Compound & Case & Theory & Remark & Result \\
\hline
amorphous La$_{40}$O$_{60}$ & cobalt in an interstitial position & HSE06 & this method failed its lab check; a learned potential made the glass & σ[ε(+4/+3)] over sites, level referenced to the VBM 0.25 eV \\
amorphous Si$_{42.86}$N$_{57.14}$ & carbon in an interstitial position & HSE06 & this method failed its lab check in oxides; a learned potential made the glass & σ[ε(+1/-1)] over sites, level referenced to the VBM 0.35 eV \\
amorphous Ti$_{33.33}$O$_{66.67}$ & germanium substituting for titanium & HSE06 & this method failed its lab check; a learned potential made the glass; the carrier often lies away from the defect & σ[ε(-1/-2)] over sites, level referenced to the VBM 0.08 eV \\
amorphous AlN & Co on Al's site & HSE06 & this method failed its lab check in oxides; a learned potential made the glass; often metastable & σ[ε(-1/-2)] over sites, level referenced to the VBM 0.43 eV \\
amorphous Sn$_{33.33}$O$_{66.67}$ & silver in an interstitial position & HSE06 & this method failed its lab check; a learned potential made the glass & σ[ε(+3/+2)] over sites, level referenced to the VBM 0.68 eV; σ[ε(+3/+1)] over sites, level referenced to the VBM 0.24 eV \\